Calculated properties

We ran r2SCAN+rVV10//rev-vdW-DF2 on the decomposition of surface-bound NH<sub>3</sub> to surface-bound NH<sub>2</sub> and H on Mo(321) with 3.6 coadsorbed N(CH<sub>3</sub>)<sub>2</sub> per nm² (1.11 nm² cell) (remark: the same calculation in rev-vdW-DF2 missed its lab check on clean surfaces' barriers) and found that its E<sub>TS</sub> − E<sub>IS</sub>, with the adsorbed reactant as initial state is 0.65 eV, its transition-state energy relative to the separately adsorbed products is 2.21 eV and its ΔΔE_TS (covered − clean, each vs. gas phase) is 0.52 eV.
We ran ωB97M-V/SMD//B3LYP-D4 on HF attack on a SiF<sub>3</sub>-OSi(OH)<sub>3</sub> cluster representing SiO<sub>2</sub> with Si–O bond rupture in aqueous medium (no further explicit waters, etchant at 1 mol/L, associative path) (remark: this method missed its lab check) and found that its Gibbs free energy of association of the separated reactants into the reactant complex at 25 °C is 10.1 kJ mol⁻¹, its ΔG‡(TS1) vs. separated reactants (Si–F formation + H transfer, 25 °C) is 101.8 kJ mol⁻¹, its relative Gibbs energy of the intermediate adduct (25 °C, separated reactants taken as zero) is 15.4 kJ mol⁻¹ and its relative Gibbs energy of the post-reaction complex (25 °C, separated reactants as zero) is 15.8 kJ mol⁻¹.
When a Pd-for-Hf substitution in m-hafnium dioxide (charge -1, spin 1/2, about C1 symmetry, nucleus: O with 3 Hf at 2.14 to 2.25 Å and 1 Pd at 2.16 Å, 2.16 Å from the atom with the most spin) is calculated with PBEsol on HSE06 geometries, the ¹⁷O A<sub>iso</sub> is -10.1 MHz, the A<sub>dip</sub>(¹⁷O) (A∥ = A<sub>iso</sub> + 2A_dip) is -3.77 MHz, the ¹⁷O nuclear quadrupole coupling e²Qq/h is -3.32 MHz and the spin-up minus spin-down electron count in the atom's Voronoi cell is 0.021 electrons.
When a single adatom of Co on Cu(111) with one quarter of its top-layer sites taken by Ga is calculated with RPBE (remark: the same calculation in r2SCAN+rVV10 missed its lab check on metal adatoms; the added element's arrangement is assumed), the adatom adsorption energy, E<sub>ads</sub> = E(slab+atom) − E(slab) − E(atom) is -2.331 eV.
We ran PBE0-D3(BJ) on r2SCAN+rVV10 geometries on one N2 molecule in Al<sub>3</sub>O<sub>3</sub>N with an amorphous structure (at one cell's bottleneck, in a ring of 5 Al, 1 N and 4 O atoms, centred 1.27 Å from the nearest atom of the undisturbed glass, closest contact N to Al 2.04 Å) (remark: not checked against measurements; a learned potential made the glass; bonds of the glass change; for the intact gas, which may also react with the glass; the gas is partly an ion, which semilocal DFT favours; one of the path's saddles is unconfirmed, so the barrier may be too low; a lower path may be missing) and found that its gas permeation barrier, taken as the maximum insertion energy along the easiest path through the glass with respect to the free gas is 5.44 eV and its diffusion activation energy E<sub>D</sub> (maximum along the most favourable pathway through the glass, measured from the most stable site) is 3.11 eV.
When a defect pair of an Al-for-Ge substitution and an Y-for-Ge substitution in α-quartz germanium oxide [#152] (in its lowest form at each charge) is calculated with HSEsol (remark: not checked against measurements), the defect relaxation volume for q = 0 is 15.5 Å³, the strain derivative of the formation energy in charge state 0 under tensile biaxial strain in the (001) plane is -117 meV/%, the lowest slope of formation energy vs. tensile strain among defect orientations, uniaxial stress along [100], charge 0 is -103 meV/% and the strain sensitivity of the defect formation energy under [100] uniaxial tensile stress, signed maximum over orientations (q = 0) is 20 meV/%.
When an O atom (bonded to 1 In, 1 Ga and 1 Zn; 3.92 Å from the defect) at an O vacancy (charge 0; the missing O was bonded to 1 In, 1 Ga and 1 Zn; nearest metals In at 2.3 Å, Zn at 2.3 Å, Ga at 2.6 Å, Ga at 2.6 Å and Zn at 3.2 Å) in amorphous phase of In-Ga-Zn-O with 1:4:1 cation stoichiometry is calculated with HSE06 on r2SCAN geometries (remark: such values missed their lab check; a learned potential made the glass; it may ionize in a larger cell; includes a lasting rearrangement of the glass), the ¹⁷O quadrupole coupling constant (C_Q) is -5.13 MHz.
We ran PBEsol on HSE06 geometries on a defect pair of a Ca-for-Al substitution and a Li-for-Al substitution in 2H-aluminium nitride (charge 0, spin 1/2, about C1 symmetry, nucleus: Al with 4 N at 1.84 to 1.99 Å, 1.99 Å from the atom with the most spin) and found that its aluminum-27 nuclear quadrupole coupling eQV_zz/h is 9.22 MHz and its spin-up minus spin-down electron count in the atom's Voronoi cell is 0.007 electrons.
We ran ωB97X-D3(BJ) on the formation of RuH<sub>2</sub>(SiH<sub>3</sub>)<sub>2</sub>(PF<sub>3</sub>)<sub>3</sub> from RuH<sub>2</sub>(PF<sub>3</sub>)<sub>3</sub> and Si<sub>2</sub>H<sub>6</sub> by gas-phase oxidative addition and found that its Hirshfeld atomic charge on ruthenium in reactant 1 is 0.06 e, its Si-Si bond length (reacting bond, second reactant) is 2.33 Å, its MBO(Si–Si) for the reacting bond in the second reactant is 0.95 and its q<sub>Hirshfeld</sub>(Si) at the reaction site in reactant 2 is 0.2 e.
We ran r2SCAN+rVV10 on rescaled r2SCAN geometries on Cl bound to the Si vacancy in tantalum disilicide [#180] (Cl next to 5 Ta and 7 Si) (remark: not checked against measurements) and found that its vacancy trapping energy of interstitial chlorine neglecting zero-point energy (positive when trapping is favorable) is 5.88 eV and its energy released when the vacancy captures an interstitial Cl atom (positive if exothermic, with r²SCAN zero-point correction) is 5.89 eV.
When the reaction PtCl2(CO)2* → PtCl(CO)2* + Cl* on Si-terminated PtSi(011) (axes b < a < c) precovered with 5.7 Cl per nm² (1.58 nm² cell) is calculated with optB88-vdW//rev-vdW-DF2 (remark: the same calculation in rev-vdW-DF2 missed its lab check on clean surfaces' barriers; the saddle has no imaginary mode on a rigid slab; the surface itself rearranges; the saddle is mainly another motion than the bond's breaking), the E<sub>TS</sub> − E<sub>IS</sub>, with the adsorbed reactant as initial state is 1.45 eV and the E<sub>TS</sub> relative to the gas-phase reactant is 0.87 eV.
We ran r2SCAN+rVV10 on the etch step CCl4(g) → CCl3 (near the surface, with no covalent bond to it) + Cl (on 1 Sn), where the CCl3 is held as a cation (CCl4 breaking its C-Cl bond) on clean rutile SnO<sub>2</sub>(110) surface (1.29 nm² cell) (remark: sensitive to the slab's thickness) and found that its computed gap between the highest occupied and lowest unoccupied levels of the thin slab before reaction, including surface states is 1.39 eV and its computed thin-slab band gap including surface states at the transition state is 1.12 eV.
When vacancy-assisted Sn migration in molybdenum monocarbide [#187] (on Mo's site, paired with a vacancy of Mo, rich limits set by the pure elements or spontaneous vacancies, ignoring other compounds) is calculated with optB86b-vdW on r2SCAN geometries (remark: the same calculation in r2SCAN missed its lab check; diffusion in real samples may be far faster), the activation energy for diffusion including vacancy formation in the molybdenum-rich limit is 8.78 eV and the activation energy for diffusion including vacancy formation in the carbon-rich limit is 8.33 eV.
We ran r2SCAN+rVV10 on layered hexagonal AlN co-doped with 4.17 cat% B and 4.17 cat% Y, held flat (stress-free, one quasi-random Al44B2Y2N48 cell) and found that its effective coordination number of N is 4.0 and its average length of bonds to N is 1.907 Å.
When a Ti-for-C substitution in 4H-carborundum (4H polytype, hexagonal (h) C site, charge +1, 1 unpaired electron, Ti relaxed off the site, like an interstitial beside a vacancy, no free-carrier scattering, 1e20 defects/cm³) is calculated with r2SCAN + T-matrix and Boltzmann transport (remark: this method missed its lab check on dopants that give free carriers; the defect's scattering is probably a little low; leaves out scattering by the defect's spin or reorientation), the phonon thermal conductivity normal to the c-axis at room temperature is 166 W/mK and the κ<sub>L</sub> ∥ c at room temperature is 150 W/mK.
We ran r2SCAN on HSE06 geometries on a Ni-for-B substitution in c-boron nitride (charge -1, spin 1, about Cs symmetry, nucleus: N with 3 B at 1.49 to 1.51 Å and 1 Ni at 1.81 Å, 1.81 Å from the atom with the most spin) and found that its ¹⁴N nuclear quadrupole coupling constant is -1.61 MHz and its spin-up minus spin-down electron count in the atom's Voronoi cell is 0.112 electrons.
When the ligand transfer F* + Hacac → acac* + HF, which hands acac to a top Al atom (originally bonded to 5 F) on α-AlF3(11-20) (1.39 nm² cell) is calculated with RPBE//r2SCAN+rVV10 (remark: not checked against measurements; the product has a lower form), the ΔE<sub>rxn</sub> (separated reactants → separated products) is -0.03 eV and the product desorption energy is 0.86 eV.
We ran HSE06 on r2SCAN geometries on an H atom (of a hydroxyl; nearest O at 0.987 and 1.89 Å; its O has Zn at 2.06 Å (which has 4 O), Zn at 2.09 Å (4 O), In at 2.27 Å (4 O)) at an O vacancy holding two H (charge +2; as one H on metal and a hydroxyl; the missing O was bonded to 2 In, 1 Ga and 1 Zn; nearest metals In at 2.2 Å, Zn at 2.2 Å, In at 2.3 Å, Ga at 2.3 Å and In at 3.4 Å) in amorphous In-Ga-Zn oxide (In:Ga:Zn = 5:1:3) (remark: such values missed their lab check, which had only other elements; a learned potential made the glass) and found that its ²H quadrupolar coupling constant (C_Q) is 0.235 MHz and its η (EFG) is 0.02.
We ran PBEsol on a single Ge atom adsorbed on Ti(0001) (remark: not checked against measurements; the program warned about an electronic state) and found that its adatom adsorption energy, E<sub>ads</sub> = E(slab+atom) − E(slab) − E(atom) is -5.033 eV.
When an intermediate of the gas-phase ligand exchange Ti(CH3)2Cp2 + AlCl3 → Ti(CH3)2CpCl + AlCpCl2 (singlet, with both the old and the new bonds) is calculated with PW6B95-D3(BJ)//ωB97X-D3(BJ) (remark: not checked against measurements), the H<sub>rel</sub> (298 K, separated reactants as zero) is -9.6 kJ mol⁻¹.
When the reaction Ga(CH3)3(g) → Ga(CH3)2* + CH3* (dissociative adsorption; Ga(CH3)2 goes to the Bi atom and CH3 to the Ga atom) at two bonded surface atoms (bare Ga and bare Bi) on GaAs(110) clean surface (1.35 nm² cell) is calculated with transition-state theory on ωB97M-V//r2SCAN+rVV10 (remark: r2SCAN+rVV10 missed its lab check on barriers; a barrierless path may exist; this method's largest rise lies between other states), the lg(k/s⁻¹), adsorbed state → TS, at 400 °C is 11.5, the lg(k/s⁻¹), adsorbed state → TS, at 550 °C is 11.8 and the lg(k/s⁻¹), adsorbed state → TS, at 700 °C is 11.9.
We ran r2SCAN on an O vacancy with added H near the interface of amorphous HfO2 on amorphous SiO2 (model 2) (0.3 Å into the amorphous HfO2 from interface 1) (remark: one site in one model; the passivant doesn't stay bonded at the defect; an unsure charge correction; the same calculation in HSE06 missed its lab check) and found that its (+3/+1) charge transition level above the VBM of amorphous HfO<sub>2</sub> is 1.80 eV.
When cleavage of the Si–C bond of Si(OSiH<sub>3</sub>)(OH)<sub>2</sub>–CH<sub>3</sub>, a molecular model of a low-κ organosilicate dielectric, by a pair of HF molecules in water (3 further explicit waters, etchant at 1 mol/L, its parts already together, associative path) is calculated with PBE0-D3(BJ)/SMD//B3LYP-D4 (remark: this method missed its lab check; the change with temperature is unreliable), the log₁₀(k<sub>TST</sub>/s⁻¹) per bond (80 °C, [preassociated etchant] = 1 M) is -14.0.
When a C-for-O substitution in alpha-aluminium oxide [#167] (net spin 2 μB at charge 0 and 1 μB at charge -1) is calculated with HSE06 (remark: such values missed their lab check), the full width at half maximum of the emission band at 0 K for electron capture at charge 0 is 0.78 eV and the 0 K emission peak width (FWHM) for capture of a VBM hole by the -1 charge state is 0.76 eV.
When gaseous C2F5CH=CH2 (name: 3,3,4,4,4-pentafluoro-1-butene) is calculated with CCSD(T)//ωB97X-D3(BJ) (remark: not checked against measurements; the ion is at best metastable), the VDE (anion optimizes to a highly stretched structure) is 1.97 eV.
When Si<sub>2</sub>N<sub>2</sub>O/Si(001) interface with a nearby nitrogen vacancy (2.4 Å into the amorphous Si2N2O from interface 1, at a site bonded to 3 Si) is calculated with HSE06 (remark: one site in one model; this method missed its lab check), the isotropic hyperfine coupling constant A<sub>iso</sub> of the 29Si nucleus with the most spin density, charge state 0 is -628.1 MHz.
When the reaction Rh(acac)(cod)* → Rh(cod)* + acac* on Rh(211) precovered with 5.6 Al per nm² (1.78 nm² cell, acac: acetylacetonate, cod: 1,5-cyclooctadiene) is calculated with harmonic transition-state theory on r2SCAN+rVV10//rev-vdW-DF2 (remark: the same calculation in rev-vdW-DF2 missed its lab check on clean surfaces' barriers; no saddle was found on the path; the slab's lower magnetic state isn't used; may be too fast, as any rise to the separated fragments isn't counted), the log10 of the reactive sticking coefficient at 300 °C is 0.0.
We ran PBE0-D3(BJ)/SMD//B3LYP-D4 on the reaction HF + Ti(OH)<sub>3</sub>(OTiF<sub>2</sub>(OH)) → TiF<sub>3</sub>(OH) + Ti(OH)<sub>4</sub> in aqueous solution (undissociated molecules at 1 mol/L in pure water, no explicit solvent) (remark: checked against only a few measurements; the continuum hydrates HF too weakly) and found that its Gibbs free energy of reaction at 25 °C is -19.0 kJ mol⁻¹.
We ran r2SCAN on an O atom (bonded to 2 In and 2 Zn; 3.10 Å from the defect) at interstitial H (charge -1; as a hydroxyl; nearest metals Zn at 2.5 Å, Zn at 2.6 Å, Zn at 2.6 Å, Zn at 2.7 Å and In at 2.7 Å) in amorphous In-Zn-O with In:Zn = 1:5 (remark: such values missed their lab check; a learned potential made the glass; it may ionize in a larger cell; metals trap two of the electrons, and in HSE06 such forms are almost never as stable as charge +1; includes a lasting rearrangement of the glass) and found that its ¹⁷O quadrupole coupling constant (C_Q) is 2.84 MHz and its η (EFG) is 0.70.
We ran r2SCAN on an In atom (neighbours O at 2.09, 2.11, 2.15, 2.16, 2.24 and 2.34 Å; nearest metal Ga at 3.10 Å) in amorphous In-Ga-O with In:Ga = 2:1 (defect-free, quenched sample 5) (remark: not checked against measurements; a learned potential made the glass) and found that its initial-state contribution to the In 1s binding energy shift from the average over In atoms in the defect-free film is -0.32 eV.
When In-doped rutile TiO<sub>2</sub> with 1 In replacing Ti and 1 interstitial H per 16 formula units (lowest arrangement found, stress-free, space group P1, the ideal rutile cell's axes a ≤ b) is calculated with PBEsol (remark: the same calculation in r2SCAN+rVV10 missed its lab check; the rutile cell can't hold a distortion that may lower it; the cell is polar, so this may be a frozen ferroelectric's response; undoped rutile TiO2 comes out much too soft), the ω<sub>soft</sub> (E ∥ a) is 100 cm-1, the b-axis soft-mode frequency is 53 cm-1, the c-axis soft-mode frequency is 62 cm-1, the Δε<sub>soft</sub>/ε<sub>ion</sub> along a is 0.11, the b-axis soft-mode contribution normalized to the b-axis ionic dielectric constant is 0.22 and the relative weight of the soft mode in the phonon part of the permittivity (E ∥ c) is 0.33.
We ran HSE06 on H at an interstitial site in cubic zinc(II) sulfide (net spin 0 μB at charge +1 and 1 μB at charge 0) (remark: a lower electronic state was found; one charge is never the lowest (negative U); one vibration describes it poorly; such barriers missed their lab check, and real ones can be far lower) and found that its classical barrier for hole capture at charge state 0 (configuration-coordinate diagram) is 0.12 eV.